Simulation summary

NTaW [No. 129] by DFT-HSE06 → computed energy band gap 0.0 eV
LaCrFe11 [Imm2] by DFT-r2SCAN → computed energy band gap 0.0 eV
O$_{4}$Y$_{2}$ [No. 12] by DFT-HSE06 → computed energy band gap 5.7 eV
LiSrP [P-6m2] by DFT-r2SCAN → computed energy band gap 1.2 eV
BaF$_{6}$Zn$_{2}$ [No. 162] by DFT-HSE06 → computed energy band gap 7.1 eV
Cr$_{2}$Cs$_{3}$NaO$_{8}$ [No. 164] by DFT-HSE06 → computed energy band gap 4.5 eV
Ca2IrInC [P4/mmm] by DFT-HSE06 → computed energy band gap 0.0 eV
Au$_{2}$K$_{2}$S$_{4}$Sn [No. 2] by DFT-HSE06 → computed energy band gap 2.7 eV; vs experimental value: band gap = 2.75 eV (triclinic)
K$_{2}$O$_{6}$PtTl$_{2}$ [No. 12] by DFT-HSE06 → computed energy band gap 2.4 eV
AlCa$_{6}$N$_{5}$ [No. 193] by DFT-HSE06 → computed energy band gap 1.5 eV
CaMg2Ge2 [P4/nmm] by DFT-r2SCAN → computed energy band gap 0.0 eV
Hf$_{7}$O$_{16}$Zr [No. 119] by DFT-HSE06 → computed energy band gap 6.2 eV
Sb$_{3}$ScY$_{2}$ [No. 12] by DFT-HSE06 → computed energy band gap 0.0 eV
Br$_{7}$InNa$_{2}$Pb$_{2}$ [No. 44] by r2SCAN+rVV10 → computed energy band gap 2.4 eV
Cr$_{11}$Mo$_{5}$ [No. 6] by DFT-HSE06 → computed energy band gap 0.0 eV
AsTe2 [C2/m] by DFT-HSE06 → computed energy band gap 0.0 eV
BaNaP [No. 189] by DFT-HSE06 → computed energy band gap 1.6 eV
BaO$_{6}$SnSrZr [No. 216] by DFT-r2SCAN → computed energy band gap 5.0 eV
CsHgPuSe3 [Cmcm] by DFT-HSE06 → computed energy band gap 1.8 eV
CsHgI$_{3}$ [No. 12] by r2SCAN+rVV10 → computed energy band gap 2.2 eV
BaNa$_{2}$OS [No. 63] by DFT-HSE06 → computed energy band gap 3.6 eV
LiCeOS [P4/nmm] by DFT-HSE06 → computed energy band gap 2.9 eV
FeNi$_{14}$Ru [No. 38] by DFT-HSE06 → computed energy band gap 0.0 eV
GeS$_{2}$ [No. 137] by DFT-HSE06 → computed energy band gap 2.3 eV; vs experimental value: GeS2 (amorphous): optical gap = 3.2 eV (298 K, approximate)